Computed values

gas-phase reaction PH2(OtBu) → PH2(OH) + Me2C=CH2 by PBE0-D3(BJ) → absolute wavenumber of the transition state's imaginary normal mode 1275 cm^-1, dTS(C-H), breaking bond 1.260 angstrom, dTS(O-C), breaking bond 2.226 angstrom, dTS(O-H), forming bond 1.391 angstrom
gas-phase reaction TaHI4 → TaI3 + HI by ωB97M-V (remark: spin-contaminated) → absolute wavenumber of the transition state's imaginary normal mode 102 cm^-1, dTS(Ta-H), breaking bond 2.171 angstrom, dTS(Ta-I), breaking bond 3.722 angstrom, dTS(I-H), forming bond 1.716 angstrom